Calculations on GeP2S6 (space group R3) with r2SCAN+rVV10 and r2SCAN yield a largest longitudinal piezoelectric stress constant of 0.28 C m⁻², a highest longitudinal piezoelectric charge constant d of 4.7 pC/N, a maximum shear piezoelectric charge constant of 9.3 pC/N, a magnitude of the hydrostatic piezoelectric coefficient dh of 1.0 pC/N, a maximum longitudinal piezoelectric voltage coefficient of 40.1 mV m/N and a highest thickness coupling coefficient k_t² of 0.6 %. With r2SCAN+U and HSE06, we obtain for SrBi3Fe3TiO12 (space group R3) a largest longitudinal piezoelectric stress constant of 4.78 C m⁻², a highest longitudinal piezoelectric charge constant d of 59.8 pC/N, a maximum shear piezoelectric charge constant of 116 pC/N, a magnitude of the hydrostatic piezoelectric coefficient dh of 26.6 pC/N, a maximum longitudinal piezoelectric voltage coefficient of 91.4 mV m/N and a highest thickness coupling coefficient k_t² of 31.3 %.